Fe<sub>3</sub>Zn (P2/m, #10) by DFT (r2SCAN) -> site-projected magnetic moment of Zn -0.08 Bohr magnetons
MnNi2Pt8 (C2/m) by DFT (r2SCAN) -> site-projected magnetic moment of Mn 4.04 Bohr magnetons, site-projected magnetic moment of Ni 1.08 Bohr magnetons
YFe4B2 (Cmmm) by DFT (r2SCAN) -> site-projected magnetic moment of Y -0.15 Bohr magnetons, site-projected magnetic moment of B -0.19 Bohr magnetons
Tl<sub>2</sub>NiPu<sub>3</sub>O<sub>12</sub> (C2/m, #12) by DFT (r2SCAN) -> site-projected magnetic moment of Ni 1.51 Bohr magnetons